| crystal | system | method | transition-state interatomic distance of the Ga–Sn bond made in the reaction [Å] | transition-state interatomic distance of the Ga–H bond made in the reaction [Å] | transition-state interatomic distance of the Sn–H bond broken in the reaction [Å] | lower bound on the imaginary frequency of the transition state [cm-1] |
|---|---|---|---|---|---|---|
| Ge(001)-(2×1)-H surface | reaction GaCH3(g) + H* → GaH(CH3)* (insertion in a surface bond) at a surface Sn atom next to Ge, 2.56 nm² surface cell | r²SCAN+rVV10 | 3.45 | 1.63 | 2.20 | 278 |